Computed values

Crystal, System, Method, Remark, Mean length of the Sb atom's bonds to the host (in the ninth atomic layer) [Å]
"clean Ge(001)-(2×1) surface, ε_xx = ε_yy = −3.0%", "neutral Sb atom on Ge's site, periodic surface cell, 1.20 nm²", r2SCAN+rVV10, "the reference has a trapped carrier, so it depends on that one's depth", 2.59